Computed values

| Compound | Symmetry | System | Theory | Calculated electronic band gap [eV] |
|---|---|---|---|---|
| PdPt6 | C2/m | - | r²SCAN | 0.00 |
| C2H8MgN2O4S2 | P21/c | at 2 GPa | HSE06+D3 | 5.44 |